Calculated properties

1. Sc2Zr2FeRuCo2 (I4mm): HSE polycrystalline longitudinal sound velocity 5.981 km s⁻¹, polycrystalline shear wave velocity 3.332 km s⁻¹, elastic Debye temperature θD 440.0 K
2. Rh5PtAu2Zn4 (I4/mmm): GGA-PBEsol polycrystalline longitudinal sound velocity 4.645 km s⁻¹, polycrystalline shear wave velocity 2.161 km s⁻¹, elastic Debye temperature θD 300.6 K